Calculated properties

At the rev-vdW-DF2 level, NH₂NH adsorbed on a (0001) ruthenium surface already carrying 1.3 ethylcyclopentadienyl ligands per square nanometer (1.59 nm² surface supercell) shows a q_ads (Bader) of -0.30 e, a work function shift upon adsorption of -0.42 eV and a highest harmonic wavenumber of the adsorbate of 3349 cm^-1. According to r2SCAN+rVV10, AsH₃ on am-Al₂O₃ with a surface OH concentration of 7.2×10¹⁴ cm⁻² (0.90 intact molecules per nm²) (remark: one small patch, and a learned potential made the glass; the surface is metastable, as it has a lower form) has an adsorbate net charge from Bader analysis of 0.03 e and an adsorption-induced vacuum level shift of 0.04 eV. At the rev-vdW-DF2 level, O-precovered Mo(110) (6.2 O per nm²) with adsorbed MoO₂Br₂ (1.12 nm² surface supercell) (remark: the layer rearranges into a higher form than its reference, and a lower one may exist; it may split as it lands) shows a q_ads (Bader) of -2.19 e, a work function shift upon adsorption of -0.13 eV and a highest harmonic wavenumber of the adsorbate of 516 cm^-1. According to r2SCAN+rVV10, NbCl₅ on am-SiO₂ with a surface OH concentration of 4.1×10¹⁴ cm⁻² (0.69 intact molecules per nm²) (remark: one small patch, and a learned potential made the glass; the surface is metastable, as it has a lower form) has an adsorbate net charge from Bader analysis of -0.05 e and an adsorption-induced vacuum level shift of 0.32 eV. At the rev-vdW-DF2 level, CCHCHC adsorbed on Rh(111) precovered with 6.0 O per nm² (1.01 nm² cell) shows a q_ads (Bader) of -0.50 e, a work function shift upon adsorption of -0.60 eV and a highest harmonic wavenumber of the adsorbate of 3081 cm^-1.